{"compound": "intermetallic Co2Pd", "space_group": "P-3m1", "system": "(11-20) slab, 5.1 Å film", "method": "PBEsol", "remark": "doubtful: it includes the strain energy of another functional's geometry", "surface energy [J/m²]": 2.23}
{"compound": "yttrium indium nitride (YInN2)", "space_group": "P4/mmm", "system": "(110) slab, 9.6 Å film", "method": "PET-OMAD-S (machine-learned potential)", "surface energy [J/m²]": 0.94}
{"compound": "SrSi2", "space_group": "R-3m", "system": "(11-20) surface, 7.8 Å film", "method": "PW91", "remark": "doubtful: it includes the strain energy of another functional's geometry", "surface energy [J/m²]": 0.89}
{"compound": "tetragonal WSi2", "system": "(001) slab, 7.8 Å film", "method": "AM05", "remark": "doubtful: it includes the strain energy of another functional's geometry", "surface energy [J/m²]": 2.78}